CsRbCaClI$_3$ (Imm2) was studied in r2SCAN meta-GGA (remark: doubtful), where its harmonic mean of the directional hole effective masses equals 1.599 mₑ.